Simulation summary

[r²SCAN] InGa2AlSb4 (space group Amm2), neutral vacant Sb site (Va_{Sb}) (next to 1 Al, 2 Ga and 1 In), 32-atom host supercell: average outward relaxation of the first-neighbor shell around the defect = -0.290 Å, maximum host-atom displacement Δr_max = 1.182 Å
[MACE-MPA-0 (machine-learned potential)] MnCoFe2Pt4Pd2Ni2 (space group Pm): Hill shear modulus = 73.24 GPa, E_VRH = 194.3 GPa, frequency of the highest optical mode at Γ in the computed cell = 267.6 cm-1, formation energy referenced to the Pm phases of MnCoFe6Pd2Ni2 and MnCoPt6Pd2Ni2 = -27.12 meV/atom, Poisson's ratio ν_H in the Hill approximation = 0.326, longitudinal sound velocity v_l (polycrystalline) = 4.627 km s⁻¹
[HSE12s+SOC] Rb2CuTaS4(100) (space group Fddd), 5.5 Å thick film: electron affinity = 3.48 eV
[r²SCAN] AgInSe2(11-20) (space group R-3m), 3.9 Å thick film: VBM depth below vacuum = 6.20 eV